At the DFT (r2SCAN) level, hexagonal Pt7Ge3Si [P-6m2] shows a near-Fermi-level density of states (DOS, window half-width ≈ 0.4 eV) of 0.331 states/eV per atom.